SevenNet-0 (machine-learned potential) run on BGaAl3As5 (Imm2) finished: arithmetic mean of the Voigt and Reuss shear moduli = 31.21 GPa, Hill-averaged Young's modulus = 81.07 GPa, VRH Poisson's ratio = 0.299, empirical Vickers hardness estimate = 4.713 GPa, polycrystalline longitudinal elastic wave velocity v_l = 5.113 km/s, polycrystalline transverse sound velocity = 2.739 km/s
PBEsol run on AlN (F-43m) finished: arithmetic mean of the Voigt and Reuss shear moduli = 119.7 GPa, Hill-averaged Young's modulus = 299.8 GPa, stiffness matrix element C11 = 288.4 GPa, stiffness matrix element C12 = 158.9 GPa, stiffness matrix element C44 = 180.4 GPa, VRH Poisson's ratio = 0.253 [experiment: AlN (P63mc): shear modulus = 131 GPa, Young's modulus = 345 GPa (298 K), Poisson's ratio = 0.238 (ceramic)]
PET-MAD-S 1.6 (machine-learned potential) run on InWTaC (P-6m2) finished: arithmetic mean of the Voigt and Reuss shear moduli = 86.82 GPa, Hill-averaged Young's modulus = 220.2 GPa, stiffness matrix element C11 = 256.1 GPa, stiffness matrix element C12 = 82.78 GPa, stiffness matrix element C13 = 115.5 GPa, stiffness matrix element C33 = 294.0 GPa
PET-OMat-S (machine-learned potential) run on BeKN (Cmce) (remark: doubtful: it relaxed to a cell whose proportions differ from the given one's by over 8%) finished: arithmetic mean of the Voigt and Reuss shear moduli = 34.34 GPa, Hill-averaged Young's modulus = 79.58 GPa, VRH Poisson's ratio = 0.159, polycrystalline longitudinal elastic wave velocity v_l = 6.139 km/s, polycrystalline transverse sound velocity = 3.909 km/s, Debye temperature derived from elastic moduli = 515.4 K
PET-OMat-S (machine-learned potential) run on SrGeS2 (Pm) finished: arithmetic mean of the Voigt and Reuss shear moduli = 26.04 GPa, Hill-averaged Young's modulus = 64.75 GPa, VRH Poisson's ratio = 0.243, polycrystalline longitudinal elastic wave velocity v_l = 4.446 km/s, polycrystalline transverse sound velocity = 2.589 km/s, Debye temperature derived from elastic moduli = 296.5 K
MACE-MPA-0 (machine-learned potential) run on Bi2CaO6 (P-31m) finished: arithmetic mean of the Voigt and Reuss shear moduli = 35.76 GPa, Hill-averaged Young's modulus = 93.43 GPa, stiffness matrix element C11 = 180.1 GPa, stiffness matrix element C12 = 102.0 GPa, stiffness matrix element C13 = 45.70 GPa, stiffness matrix element C33 = 77.00 GPa
PET-OMat-S (machine-learned potential) run on TaCs3O2S2 (Imm2) finished: arithmetic mean of the Voigt and Reuss shear moduli = 7.70 GPa, Hill-averaged Young's modulus = 18.65 GPa, VRH Poisson's ratio = 0.211, polycrystalline longitudinal elastic wave velocity v_l = 2.393 km/s, polycrystalline transverse sound velocity = 1.449 km/s, Debye temperature derived from elastic moduli = 141.5 K
MACE-MPA-0 (machine-learned potential) run on K2CaMg2Te4 (C2/m) finished: arithmetic mean of the Voigt and Reuss shear moduli = 9.39 GPa, Hill-averaged Young's modulus = 23.99 GPa, VRH Poisson's ratio = 0.278, polycrystalline longitudinal elastic wave velocity v_l = 2.952 km/s, polycrystalline transverse sound velocity = 1.637 km/s, Debye temperature derived from elastic moduli = 164.9 K
MACE-MPA-0 (machine-learned potential) run on PtCoGeSi (Pmn21) finished: arithmetic mean of the Voigt and Reuss shear moduli = 70.04 GPa, Hill-averaged Young's modulus = 183.8 GPa, VRH Poisson's ratio = 0.312, polycrystalline longitudinal elastic wave velocity v_l = 4.991 km/s, polycrystalline transverse sound velocity = 2.607 km/s, Debye temperature derived from elastic moduli = 357.8 K
MACE-MPA-0 (machine-learned potential) run on Ni2PdRuSi2 (P4mm) finished: arithmetic mean of the Voigt and Reuss shear moduli = 69.35 GPa, Hill-averaged Young's modulus = 185.7 GPa, stiffness matrix element C11 = 228.6 GPa, stiffness matrix element C12 = 190.5 GPa, stiffness matrix element C13 = 141.2 GPa, stiffness matrix element C33 = 327.0 GPa
PET-OMat-S (machine-learned potential) run on CuRuSrSi2 (I-4m2) finished: arithmetic mean of the Voigt and Reuss shear moduli = 49.82 GPa, Hill-averaged Young's modulus = 123.1 GPa, stiffness matrix element C11 = 155.6 GPa, stiffness matrix element C12 = 48.85 GPa, stiffness matrix element C13 = 53.83 GPa, stiffness matrix element C33 = 93.57 GPa
PBEsol run on Al2Si2SO5 (Cm) finished: arithmetic mean of the Voigt and Reuss shear moduli = 76.20 GPa, Hill-averaged Young's modulus = 192.3 GPa, ω_max(Γ) of the simulation cell = 871.3 cm-1, mixing enthalpy with respect to P-31m AlSiO3 and P-31m AlSiS3 = 63.94 meV atom⁻¹, VRH Poisson's ratio = 0.262, polycrystalline longitudinal elastic wave velocity v_l = 8.688 km/s
MACE-MPA-0 (machine-learned potential) run on MgHfGa6 (P4/mmm) finished: arithmetic mean of the Voigt and Reuss shear moduli = 24.12 GPa, Hill-averaged Young's modulus = 65.45 GPa, stiffness matrix element C11 = 110.5 GPa, stiffness matrix element C12 = 54.19 GPa, stiffness matrix element C13 = 61.66 GPa, stiffness matrix element C33 = 108.0 GPa
MACE-MPA-0 (machine-learned potential) run on SrBaB2O5 (P1) finished: arithmetic mean of the Voigt and Reuss shear moduli = 26.30 GPa, Hill-averaged Young's modulus = 69.57 GPa, VRH Poisson's ratio = 0.323, polycrystalline longitudinal elastic wave velocity v_l = 5.036 km/s, polycrystalline transverse sound velocity = 2.577 km/s, Debye temperature derived from elastic moduli = 346.9 K
PET-OMAD-S (machine-learned potential) run on Sc3RhIn3Si2 (P-62m) finished: arithmetic mean of the Voigt and Reuss shear moduli = 49.74 GPa, Hill-averaged Young's modulus = 127.8 GPa, stiffness matrix element C11 = 160.6 GPa, stiffness matrix element C12 = 66.67 GPa, stiffness matrix element C13 = 75.14 GPa, stiffness matrix element C33 = 137.4 GPa
PBEsol run on Al4N3P (P-43m) finished: arithmetic mean of the Voigt and Reuss shear moduli = 82.40 GPa, Hill-averaged Young's modulus = 210.0 GPa, stiffness matrix element C11 = 223.9 GPa, stiffness matrix element C12 = 120.6 GPa, stiffness matrix element C44 = 112.7 GPa, VRH Poisson's ratio = 0.274
PET-OMAD-S (machine-learned potential) run on Sc2Hg2Au2TeS5 (P1) finished: arithmetic mean of the Voigt and Reuss shear moduli = 11.90 GPa, Hill-averaged Young's modulus = 31.32 GPa, VRH Poisson's ratio = 0.317, polycrystalline longitudinal elastic wave velocity v_l = 2.581 km/s, polycrystalline transverse sound velocity = 1.337 km/s, Debye temperature derived from elastic moduli = 153.7 K
MACE-MPA-0 (machine-learned potential) run on BaSbO3 (R-3) finished: arithmetic mean of the Voigt and Reuss shear moduli = 37.49 GPa, Hill-averaged Young's modulus = 101.2 GPa, stiffness matrix element C11 = 164.0 GPa, stiffness matrix element C12 = 107.0 GPa, stiffness matrix element C13 = 76.85 GPa, stiffness matrix element C33 = 167.6 GPa
PET-OMAD-S (machine-learned potential) run on Zn2Ti6As (P-62m) finished: arithmetic mean of the Voigt and Reuss shear moduli = 51.74 GPa, Hill-averaged Young's modulus = 135.5 GPa, stiffness matrix element C11 = 185.2 GPa, stiffness matrix element C12 = 76.60 GPa, stiffness matrix element C13 = 99.94 GPa, stiffness matrix element C33 = 145.3 GPa
MACE-MPA-0 (machine-learned potential) run on SnSi6C (P-42m) finished: arithmetic mean of the Voigt and Reuss shear moduli = 26.10 GPa, Hill-averaged Young's modulus = 70.07 GPa, stiffness matrix element C11 = 106.8 GPa, stiffness matrix element C12 = 71.20 GPa, stiffness matrix element C13 = 58.87 GPa, stiffness matrix element C33 = 84.72 GPa
WC run on lutetium niobate (F-43m) finished: arithmetic mean of the Voigt and Reuss shear moduli = 9.96 GPa, Hill-averaged Young's modulus = 28.57 GPa, stiffness matrix element C11 = 81.71 GPa, stiffness matrix element C12 = 67.61 GPa, stiffness matrix element C44 = 12.56 GPa
PET-OMat-S (machine-learned potential) run on Al2Cu3Ti (P4/mmm) finished: arithmetic mean of the Voigt and Reuss shear moduli = 50.87 GPa, Hill-averaged Young's modulus = 134.3 GPa, stiffness matrix element C11 = 147.8 GPa, stiffness matrix element C12 = 116.9 GPa, stiffness matrix element C13 = 107.0 GPa, stiffness matrix element C33 = 163.6 GPa
PET-OMat-S (machine-learned potential) run on AlCu2Co2 (I4/mmm) finished: arithmetic mean of the Voigt and Reuss shear moduli = 54.61 GPa, Hill-averaged Young's modulus = 147.0 GPa, stiffness matrix element C11 = 194.9 GPa, stiffness matrix element C12 = 139.1 GPa, stiffness matrix element C13 = 151.9 GPa, stiffness matrix element C33 = 160.8 GPa
r2SCAN run on ordered Mg0.8Cd0.2S (I-4m2) finished: arithmetic mean of the Voigt and Reuss shear moduli = 20.35 GPa, Hill-averaged Young's modulus = 54.95 GPa, stiffness matrix element C11 = 95.54 GPa, stiffness matrix element C12 = 34.61 GPa, stiffness matrix element C13 = 53.69 GPa